Formula & Case & Method & Remark & a$_{iso}$(²⁷Al) [MHz] & Axial part b of the aluminum-27 hyperfine interaction (A∥ = A$_{iso}$ + 2b) [MHz] \\
\hline
alpha-Al$_{2}$O$_{3}$ & aluminum-site arsenic, charge +1, spin 1/2, about C3 symmetry, nucleus: Al with 6 O at 1.83 to 2.02 Å, 2.73 Å from the atom with the most spin & HSE06 & this charge is never the stable one; the isotropic part lacks core polarization & -2.74 & 0.55 \\